Calculated properties

formula; symmetry; case; functional; remark; result
laurionite-type Ba(OH)Cl; -; electrons in the conduction band; HSE06 + SOC; -; "Seebeck coefficient at 300 K (doping 1e+18 per cm³) -421 μV/K; Seebeck coefficient at 300 K (doping 1e+19 per cm³) -229 μV/K; Seebeck coefficient at 300 K (doping 1e+20 per cm³) -78 μV/K; Seebeck coefficient at 300 K (doping 1e+21 per cm³) -35 μV/K"
monoclinic Bi₂Te₃; #12; electrons in the conduction band; HSE06 + SOC; -; Seebeck coefficient at 300 K (doping 1e+21 per cm³) -18 μV/K
tetragonal C₁₆H₂₄AgKN₄O₁₂; #87; p-type transport; HSE06 + SOC; The holes are so heavy that they may hop rather than move in bands, which the calculation assumes; "Seebeck coefficient at 300 K (doping 1e+18 per cm³) 681 μV/K; Seebeck coefficient at 300 K (doping 1e+19 per cm³) 483 μV/K; Seebeck coefficient at 300 K (doping 1e+20 per cm³) 284 μV/K; Seebeck coefficient at 300 K (doping 1e+21 per cm³) 77 μV/K"
hexagonal LaHBr₂; #194; p-type transport; HSE06 + SOC; -; "Seebeck coefficient at 300 K (doping 1e+18 per cm³) 613 μV/K; Seebeck coefficient at 300 K (doping 1e+19 per cm³) 415 μV/K; Seebeck coefficient at 300 K (doping 1e+20 per cm³) 220 μV/K; Seebeck coefficient at 300 K (doping 1e+21 per cm³) 86 μV/K"
hexagonal Ba₃Sc₂TeO₉; #186; electrons in the conduction band; r2SCAN + SOC; -; Seebeck coefficient at 300 K (doping 1e+21 per cm³) -26 μV/K
trigonal SiAs₄Te₇; #164; p-type transport; r2SCAN + SOC; The undoped crystal's own electrons and holes change the coefficient by 10 μV/K or more up to 10¹⁹ per cm³ at 300 K, up to 10²⁰ at 600 K and up to 10²⁰ at 900 K, and the second set's often at heavier doping and lower temperature too. Those values, of which some even have their sign reversed, hang on the gap, and on giving electrons and holes the same relaxation time. r2SCAN usually makes a gap too narrow. HSE06 gives these bands a gap of 0.17 eV; "Seebeck coefficient at 300 K (doping 1e+18 per cm³) 113 μV/K; Seebeck coefficient at 300 K (doping 1e+21 per cm³) 7 μV/K"
SrY2Si2S8; Cc; holes; r2SCAN + SOC; The holes are so heavy that they may hop rather than move in bands, which the calculation assumes; Seebeck coefficient at 300 K (doping 1e+21 per cm³) 104 μV/K
cubic perovskite CsCaBr₃; #221; electrons in the conduction band; HSE06 + SOC; -; "Seebeck coefficient at 300 K (doping 1e+18 per cm³) -354 μV/K; Seebeck coefficient at 300 K (doping 1e+19 per cm³) -168 μV/K; Seebeck coefficient at 300 K (doping 1e+20 per cm³) -50 μV/K"
cubic Zn₂Ti₃O₈; -; electrons in the conduction band; HSE06 + SOC; -; Seebeck coefficient at 300 K (doping 1e+21 per cm³) -30 μV/K
rhombohedral Ge₃As₂Se₆; #166; p-type transport; HSE06 + SOC; -; Seebeck coefficient at 300 K (doping 1e+21 per cm³) 53 μV/K
orthorhombic Rb₂PbO₃; #36; p-type transport; HSE06 + SOC; -; "Seebeck coefficient at 300 K (doping 1e+18 per cm³) 710 μV/K; Seebeck coefficient at 300 K (doping 1e+19 per cm³) 512 μV/K; Seebeck coefficient at 300 K (doping 1e+20 per cm³) 311 μV/K; Seebeck coefficient at 300 K (doping 1e+21 per cm³) 96 μV/K"
orthorhombic Sc₂GeS₄; #62; p-type transport; r2SCAN + SOC; -; Seebeck coefficient at 300 K (doping 1e+21 per cm³) 29 μV/K
monoclinic La₂Ti₂O₅Se₂; #12; electrons in the conduction band; r2SCAN + SOC; The undoped crystal's own electrons and holes change the coefficient by 10 μV/K or more up to 10¹⁹ per cm³ at 900 K, and the second set's often at heavier doping and lower temperature too. Those values hang on the gap, and on giving electrons and holes the same relaxation time. r2SCAN usually makes a gap too narrow. HSE06 gives these bands a gap of 1.50 eV; Seebeck coefficient at 300 K (doping 1e+21 per cm³) -52 μV/K
rhombohedral Ge₃As₂Te₆; #160; p-type transport; HSE06 + SOC; -; "Seebeck coefficient at 300 K (doping 1e+18 per cm³) 46 μV/K; Seebeck coefficient at 300 K (doping 1e+19 per cm³) 47 μV/K; Seebeck coefficient at 300 K (doping 1e+20 per cm³) 45 μV/K; Seebeck coefficient at 300 K (doping 1e+21 per cm³) 7 μV/K"
monoclinic Cs₂H₆TeO₆Cl₂; #14; electrons in the conduction band; r2SCAN + SOC; -; Seebeck coefficient at 300 K (doping 1e+21 per cm³) -20 μV/K
SrNiO3; P63mc; holes; HSE06 + SOC; -; "Seebeck coefficient at 300 K (doping 1e+18 per cm³) 626 μV/K; Seebeck coefficient at 300 K (doping 1e+19 per cm³) 429 μV/K; Seebeck coefficient at 300 K (doping 1e+20 per cm³) 243 μV/K; Seebeck coefficient at 300 K (doping 1e+21 per cm³) 138 μV/K"
monoclinic SnNS; #14; electrons in the conduction band; HSE06 + SOC; -; Seebeck coefficient at 300 K (doping 1e+21 per cm³) -36 μV/K
cubic Cs₂NiF₆; #225; p-type transport; HSE06 + SOC; The holes are so heavy that they may hop rather than move in bands, which the calculation assumes; "Seebeck coefficient at 300 K (doping 1e+18 per cm³) 734 μV/K; Seebeck coefficient at 300 K (doping 1e+19 per cm³) 536 μV/K; Seebeck coefficient at 300 K (doping 1e+20 per cm³) 340 μV/K; Seebeck coefficient at 300 K (doping 1e+21 per cm³) 160 μV/K"
CdGa4As4S; R3m; holes; r2SCAN + SOC; The undoped crystal's own electrons and holes change the coefficient by 10 μV/K or more up to 10¹⁸ per cm³ at 900 K, and the second set's often at heavier doping and lower temperature too. Those values hang on the gap, and on giving electrons and holes the same relaxation time. r2SCAN usually makes a gap too narrow. HSE06 gives these bands a gap of 1.17 eV; Seebeck coefficient at 300 K (doping 1e+21 per cm³) 36 μV/K
orthorhombic CdC₂H₃PO₃·H₂O; #31; electrons in the conduction band; HSE06 + SOC; -; "Seebeck coefficient at 300 K (doping 1e+19 per cm³) -344 μV/K; Seebeck coefficient at 300 K (doping 1e+20 per cm³) -162 μV/K"
monoclinic Ba₂Ni₃O₈; #12; electrons in the conduction band; HSE06 + SOC; -; "Seebeck coefficient at 300 K (doping 1e+18 per cm³) -693 μV/K; Seebeck coefficient at 300 K (doping 1e+19 per cm³) -494 μV/K; Seebeck coefficient at 300 K (doping 1e+20 per cm³) -297 μV/K; Seebeck coefficient at 300 K (doping 1e+21 per cm³) -112 μV/K"
trigonal LaAlTeO₆; #163; p-type transport; HSE06 + SOC; -; "Seebeck coefficient at 300 K (doping 1e+18 per cm³) 764 μV/K; Seebeck coefficient at 300 K (doping 1e+19 per cm³) 566 μV/K; Seebeck coefficient at 300 K (doping 1e+20 per cm³) 367 μV/K; Seebeck coefficient at 300 K (doping 1e+21 per cm³) 170 μV/K"
hexagonal YNbN₂; #194; electrons in the conduction band; r2SCAN + SOC; The undoped crystal's own electrons and holes change the coefficient by 10 μV/K or more up to 10¹⁹ per cm³ at 300 K, up to 10¹⁹ at 600 K and up to 10²⁰ at 900 K, and the second set's often at heavier doping and lower temperature too. Those values, of which some even have their sign reversed, hang on the gap, and on giving electrons and holes the same relaxation time. r2SCAN usually makes a gap too narrow. HSE06 gives these bands a gap of 0.35 eV; Seebeck coefficient at 300 K (doping 1e+18 per cm³) -5 μV/K
Bi4Te3S3; R3m; electrons; r2SCAN + SOC; The undoped crystal's own electrons and holes change the coefficient by 10 μV/K or more up to 10¹⁹ per cm³ at 300 K, up to 10²⁰ at 600 K and up to 10²⁰ at 900 K, and the second set's often at heavier doping and lower temperature too. Those values, of which some even have their sign reversed, hang on the gap, and on giving electrons and holes the same relaxation time. r2SCAN usually makes a gap too narrow. HSE06 gives these bands a gap of 0.03 eV; Seebeck coefficient at 300 K (doping 1e+18 per cm³) 2 μV/K